Simulation summary

## Lu₁₇Al₁₅O₄₈ in P1̄, triclinic
r2SCAN results
signed distance to the hull of all other phases (positive above): 31 meV atom⁻¹

## Tl₃In₂AlSe₆(1 1 0) surface in I4/mcm, tetragonal
r2SCAN+rVV10 results
ionisation energy: 4.84 eV

## ZrTiFeNiSb₂ in R3m, rhombohedral
r2SCAN+rVV10 results
crystal density: 7.72 g/cm3
signed distance to the hull of all other phases (positive above): 23 meV atom⁻¹
E_coh: 5.00 eV atom⁻¹

## BaIn₂O₄ in Fd3̄m, cubic
r2SCAN results
formation enthalpy: -2.10 eV atom⁻¹

## BaMgHfSe₄(0 0 1) surface in Pnma, orthorhombic
r2SCAN results
surface formation energy: 0.45 J m⁻²

## MnTi₄O₁₀ in I4₁/a, tetragonal
HSE06 results
theoretical electronic band gap: 3.43 eV

## Hf₁₂O₂₃(0 0 1) surface in P1, triclinic
r2SCAN results
surface formation energy: 1.44 J m⁻²

## GdIn₁₃Se₂₁ in P3, trigonal
r2SCAN+rVV10 results
crystal density: 5.67 g/cm3
signed distance to the hull of all other phases (positive above): 15 meV atom⁻¹
E_coh: 3.49 eV atom⁻¹

## Tm₂Ni₁₂As₇ in P6̄, hexagonal
r2SCAN results
mean atomic volume: 13.4 Å^3/atom

## PbZnO₂ in P3̄m1, trigonal
r2SCAN results
G: 16 GPa
elastic modulus (E): 41 GPa

## W₃GaSi₅ in C2, monoclinic
r2SCAN results
bulk modulus K: 227 GPa

## Ca₂Pd₂Sb(1 0 0) surface in Immm, orthorhombic
RPBE results
DFT (RPBE) adsorption energy for H*: -0.24 eV
energy of adsorption of CO (GGA-RPBE): -0.94 eV
ΔE(*H) − ΔE(*CO) (GGA-RPBE): 0.70 eV